{"compound": "Pb4SbSe2Br", "space_group": "I4/mmm", "method": "r²SCAN", "density ρ [g/cm3]": 7.806, "mean nearest-neighbour distance [Å]": 3.104, "lattice parameter along the a axis [Å]": 6.320, "unit cell dimension c [Å]": 12.66, "mean bond length at the Pb site for 6-fold coordination [Å]": 3.163}
{"compound": "SrAgPd2Ga", "space_group": "I-4m2, tetragonal", "method": "r²SCAN", "density ρ [g/cm3]": 7.555, "mean nearest-neighbour distance [Å]": 2.768, "lattice parameter along the a axis [Å]": 4.315, "unit cell dimension c [Å]": 11.29, "mean Ag-site bond distance (CN = 4) [Å]": 2.629}
{"compound": "Rb2Cu2SSe", "space_group": "Amm2, orthorhombic", "method": "r²SCAN", "density ρ [g/cm3]": 3.592, "mean nearest-neighbour distance [Å]": 2.587, "lattice parameter along the a axis [Å]": 5.004, "lattice parameter b [Å]": 5.105, "unit cell dimension c [Å]": 14.81, "mean Rb-site bond distance (CN = 9) [Å]": 3.567}
{"compound": "Cu5In", "space_group": "P-62m, hexagonal", "method": "r²SCAN", "density ρ [g/cm3]": 9.190, "mean nearest-neighbour distance [Å]": 2.581, "lattice parameter along the a axis [Å]": 4.602, "unit cell dimension c [Å]": 4.262, "mean Cu-site bond distance (CN = 12) [Å]": 2.636}
{"compound": "PtAg8", "space_group": "I4/mmm, tetragonal", "method": "r²SCAN", "density ρ [g/cm3]": 11.51, "mean nearest-neighbour distance [Å]": 2.868, "mean Pt-site bond distance (CN = 12) [Å]": 2.869}
{"compound": "ZnHg3Se4", "space_group": "Amm2, orthorhombic", "method": "r²SCAN", "density ρ [g/cm3]": 6.994, "mean nearest-neighbour distance [Å]": 2.561, "lattice parameter along the a axis [Å]": 4.272, "lattice parameter b [Å]": 10.67, "unit cell dimension c [Å]": 10.24, "mean bond length at the Hg site for 4-fold coordination [Å]": 2.673}
{"compound": "Ir3PtSi4", "space_group": "P4/mmm, tetragonal", "method": "r²SCAN", "density ρ [g/cm3]": 13.70, "mean nearest-neighbour distance [Å]": 2.601, "lattice parameter along the a axis [Å]": 2.825, "unit cell dimension c [Å]": 13.43, "mean first-shell distance at the Si site [Å]": 2.751}
{"compound": "Li6SbO5I", "space_group": "F-43m, cubic", "method": "r²SCAN", "density ρ [g/cm3]": 3.661, "mean nearest-neighbour distance [Å]": 2.029, "lattice parameter along the a axis [Å]": 8.759, "mean Sb-site bond distance (CN = 4) [Å]": 1.875}
{"compound": "Mn5Ir", "space_group": "C2/m, monoclinic", "method": "GGA-PBEsol", "remark": "not the ground state", "density ρ [g/cm3]": 11.60, "mean nearest-neighbour distance [Å]": 2.434, "lattice parameter along the a axis [Å]": 8.275, "lattice parameter b [Å]": 2.535, "unit cell dimension c [Å]": 7.017, "β angle of the conventional unit cell [degrees]": 114.8}
{"compound": "MgZnCd5Te7", "space_group": "Cm, monoclinic", "method": "GGA-PBEsol", "density ρ [g/cm3]": 5.539, "mean nearest-neighbour distance [Å]": 2.751, "lattice parameter along the a axis [Å]": 32.45, "lattice parameter b [Å]": 4.542, "unit cell dimension c [Å]": 6.410, "β angle of the conventional unit cell [degrees]": 101.4}
{"compound": "LaZrNO2", "space_group": "I212121", "method": "r²SCAN", "density ρ [g/cm3]": 6.470, "mean nearest-neighbour distance [Å]": 2.188, "lattice parameter along the a axis [Å]": 5.883, "lattice parameter b [Å]": 5.891, "unit cell dimension c [Å]": 8.179, "mean bond length at the Zr site for 6-fold coordination [Å]": 2.143}
{"compound": "HfSe2Cl2", "space_group": "P-1, triclinic", "method": "r2SCAN+D3(BJ)", "density ρ [g/cm3]": 5.370, "mean nearest-neighbour distance [Å]": 2.454, "lattice parameter along the a axis [Å]": 6.425, "lattice parameter b [Å]": 6.851, "unit cell dimension c [Å]": 7.158, "mean Hf-site bond distance (CN = 8) [Å]": 2.665}
{"compound": "LiCu2SbS4", "space_group": "I-4", "method": "r²SCAN", "density ρ [g/cm3]": 3.996, "mean nearest-neighbour distance [Å]": 2.319, "lattice parameter along the a axis [Å]": 5.401, "unit cell dimension c [Å]": 10.94, "mean Cu-site bond distance (CN = 4) [Å]": 2.298}
{"compound": "LaY2F3At6", "space_group": "Cm", "method": "r2SCAN+D3(BJ)", "density ρ [g/cm3]": 7.325, "mean nearest-neighbour distance [Å]": 2.810, "lattice parameter along the a axis [Å]": 7.254, "lattice parameter b [Å]": 12.56, "unit cell dimension c [Å]": 8.478, "β angle of the conventional unit cell [degrees]": 106.6}
{"compound": "NaIO3", "space_group": "P63, hexagonal", "measured": "NaIO3 (orthorhombic, Pnma): density = 4.28 g/cm³ (298 K)", "method": "r²SCAN", "density ρ [g/cm3]": 3.957, "mean nearest-neighbour distance [Å]": 1.912, "lattice parameter along the a axis [Å]": 5.800, "unit cell dimension c [Å]": 5.700, "mean Na-site bond distance (CN = 6) [Å]": 2.348}
{"compound": "Rb2HfF6", "space_group": "Fm-3m, cubic", "method": "HSE", "density ρ [g/cm3]": 4.279, "mean nearest-neighbour distance [Å]": 2.251, "lattice parameter along the a axis [Å]": 8.960}
{"compound": "TiSiC2", "space_group": "P63mc, hexagonal", "method": "GGA-PBEsol", "density ρ [g/cm3]": 3.591, "mean nearest-neighbour distance [Å]": 1.913, "lattice parameter along the a axis [Å]": 3.221, "unit cell dimension c [Å]": 10.29, "mean Ti-site bond distance (CN = 4) [Å]": 2.002}
{"compound": "Hg5Zn2S7", "space_group": "I-4m2, tetragonal", "method": "r²SCAN", "density ρ [g/cm3]": 6.710, "mean nearest-neighbour distance [Å]": 2.474, "lattice parameter along the a axis [Å]": 4.048, "unit cell dimension c [Å]": 41.01, "mean S-site bond distance (CN = 4) [Å]": 2.502}
{"compound": "Sr3SSe2", "space_group": "P-3m1", "method": "GGA-PBEsol", "density ρ [g/cm3]": 4.374, "mean nearest-neighbour distance [Å]": 3.049, "lattice parameter along the a axis [Å]": 4.326, "unit cell dimension c [Å]": 10.61, "mean Sr-site bond distance (CN = 6) [Å]": 3.060}
{"compound": "IrPdCuGa", "space_group": "F-43m, cubic", "system": "biaxial ε_∥ = +1%, (001) plane", "method": "r²SCAN", "density ρ [g/cm3]": 13.24, "mean nearest-neighbour distance [Å]": 2.601, "d_min(Cu–first shell) [Å]": 2.601, "longest Cu bond length in the first coordination shell [Å]": 2.601, "lattice strain Δd/d_0 of the (001) planes [%]": -1.343}
{"compound": "BaRuAs2", "space_group": "R-3m, rhombohedral", "method": "r²SCAN", "density ρ [g/cm3]": 7.114, "mean nearest-neighbour distance [Å]": 2.741, "lattice parameter along the a axis [Å]": 4.260, "unit cell dimension c [Å]": 17.30, "mean Ru-site bond distance (CN = 6) [Å]": 2.566}
{"compound": "La2AlInO6", "space_group": "R-3, rhombohedral", "method": "r²SCAN", "density ρ [g/cm3]": 6.876, "mean nearest-neighbour distance [Å]": 2.035, "lattice parameter along the a axis [Å]": 5.648, "unit cell dimension c [Å]": 13.52, "mean bond length at the Al site for 6-fold coordination [Å]": 1.916, "mean bond length at the In site for 6-fold coordination [Å]": 2.141}
{"compound": "Au4Mg3In5", "space_group": "P-43m, cubic", "method": "r²SCAN", "density ρ [g/cm3]": 8.771, "mean nearest-neighbour distance [Å]": 2.796, "lattice parameter along the a axis [Å]": 6.476, "mean Au-site bond distance (CN = 8) [Å]": 2.804}
{"compound": "K4NiP2S8", "space_group": "P-1", "method": "HSE", "density ρ [g/cm3]": 2.178, "mean nearest-neighbour distance [Å]": 2.355, "lattice parameter along the a axis [Å]": 6.518, "lattice parameter b [Å]": 6.945, "unit cell dimension c [Å]": 9.152, "mean Ni-site bond distance (CN = 4) [Å]": 2.216}